formula  case  theory  remark  stable charge with the Fermi level at the VBM of 4H-SiC [e]  stable charge with the Fermi level at the CBM of 4H-SiC [e]
O vacancy near the interface of SiO2 on both polar faces of 4H-SiC  5.0 Å into the amorphous SiO2 from interface 1, the Si face (0001) of 4H-SiC against SiO2, site bonded to 2 Si  HISS  one site in one model; shallow levels aren't counted  2  0.00